Calculated properties

(Li, Al)-codoped w-ZnO with Li on 4.17% and Al on 4.17% of cation sites, fully relaxed, single Zn44Li2Al2O48 SQS / DFT (r2SCAN) (remark: not checked against measurements) / open-circuit longitudinal sound velocity along the c axis 6.48 km/s
H-capped Si0.5Ge0.5(100)-(2×1) (one H per dimer atom) after uptake of 4.9 HCl per nm², removal of one surface atom as SiCl4(g), surface area of 1.23 nm² per cell / rev-vdW-DF2//r2SCAN+rVV10 (remark: not checked against measurements; a rebuilt layer, which a real surface needn't reach; an upper bound; one random arrangement of the alloy) / minimum removal energy over the sites sampled, any ligands coming from the surface 1.35 eV
HBr adsorbed on AlN(0001) with NH2 on 3/4 of the top Al atoms and NH3 on the remaining 1/4, 1.00 intact molecules per nm² / rev-vdW-DF2//r2SCAN+rVV10 (remark: not checked against measurements; the slab has an unscreened polarization field; at best metastable, as a reacted form is lower in r2SCAN+rVV10) / adsorption energy E_ads (negative = exothermic) -0.19 eV
HfO2:Ca (Pca2₁, 3.12% cation-site substitution, 1.56% of O sites vacant for charge balance), (111) layer under equibiaxial strain of +2%, one Hf31CaO63 special quasi-random cell, domain-wall-free switching with interchange of spacer and polar sublayers / r2SCAN+rVV10 (remark: this method missed its lab check; another path to the same state is lower; real films switch at far lower fields) / forward intrinsic coercive field (maximum-slope estimate from the switching path) 14.0 MV/cm / intrinsic coercive field from the maximum slope of the switching path, backward 12.9 MV/cm
(Mg, Si)-codoped w-Al0.75Sc0.25N with Mg on 8.33% and Si on 8.33% of cation sites, fully relaxed, single Al28Sc12Si4Mg4N48 SQS / DFT (r2SCAN) (remark: the same calculation in r2SCAN+rVV10 missed its lab check) / k_t² 15.1 %
Wulff shape of monoclinic (P21/c) ZrO2, with water at a chemical potential of -1.5 eV from a free molecule's energy at 0 K, built from the faces (-101), (-111), (001), (010), (011), (100), (101), (110), (111) / r2SCAN+rVV10 (remark: not checked against measurements) / area share of the (011) faces 10 % / area share of the (110) faces 9 % / area share of the (101) faces 0.0 %
amorphous InGaZnO_x (In/Ga/Zn molar ratio 2/1/1), O atom (neighbours Ga at 1.97 Å (which has 5 O), Zn at 1.97 Å (4 O), In at 2.07 Å (4 O), In at 2.56 Å (4 O); 2.75 Å from the defect) at an O vacancy (charge +1; the missing O was bonded to 3 In and 1 Zn; nearest metals Zn at 1.9 Å, In at 2.0 Å, In at 2.4 Å, In at 2.7 Å and Zn at 3.5 Å) / LAK on r2SCAN geometries (remark: not checked against measurements; a learned potential made the glass; this form is never the stable one in HSE06) / ¹⁷O isotropic hyperfine coupling constant -47.8 MHz / principal ¹⁷O HFCC (smallest in magnitude) -35.0 MHz / ¹⁷O HFC tensor principal value of intermediate magnitude -35.0 MHz / principal ¹⁷O HFCC (largest in magnitude) -73.5 MHz
Li at an Ta site in a-Ta4N5, avg. over sites / PBEsol on r2SCAN geometries (remark: not checked against measurements; a learned potential made the glass; only 1 site gave a value; sites were chosen for an easy hop of the host's atom) / E_m (hop into adjacent Ta vacancy) 0.34 eV / activation energy of the vacancy hop relative to that of Ta itself (difference in barriers minus vacancy binding) -0.30 eV